tetragonal InTe (space group I4/mcm), Nb substituting for In (10-fold site), 1 in 16 by DFT-r2SCAN (remark: doubtful: the cell's symmetry or starting geometry may have kept it from a lower structure) → mean dopant–neighbour distance over the 10 closest atoms 3.280 Å, change in cell volume per atom -5.994 %
phi-AgIn2 (space group I4/mcm), Ga substituting for Ag, 1 in 8 by DFT-r2SCAN → mean dopant–neighbour distance over the 10 closest atoms 2.953 Å, change in cell volume per atom 0.217 %
La5Ga2 (space group C2/c), Ga-site In, 1/8 substitution by DFT-r2SCAN → mean dopant–neighbour distance over the 10 closest atoms 3.443 Å, change in cell volume per atom 1.409 %
YMn4Al8 (space group I4/mmm), Fe substituting for Mn, 25% Fe by DFT-r2SCAN (remark: doubtful: the cells may be in different spin or electronic states, so their differences needn't come from the stated change) → mean dopant–neighbour distance over the 10 closest atoms 2.588 Å
In2GaAlTe4 (space group I-42m), In-site Cd, 1/8 substitution by DFT-r2SCAN (remark: doubtful: the cell's symmetry or starting geometry may have kept it from a lower structure) → mean dopant–neighbour distance over the 10 closest atoms 3.504 Å
Mg5PdZn2 (space group Fmmm), Pd-site Ni, 1/4 substitution by DFT-PBEsol → mean dopant–neighbour distance over the 10 closest atoms 2.848 Å, change in cell volume per atom -0.578 %
tetragonal Pt3Al (space group P4/mbm), Al-site Pb, 1/8 substitution by DFT-PBEsol (remark: doubtful: the cells may differ in a second way, such as a distortion that only some of them made, so their differences needn't come from the stated change) → mean dopant–neighbour distance over the 10 closest atoms 2.828 Å
La2Cu2O5 (space group Pbam), La-site Lu, 1/8 substitution by DFT-PBEsol (remark: doubtful: the result may have an error that comes from the set-up or the analysis) → mean dopant–neighbour distance over the 10 closest atoms 2.563 Å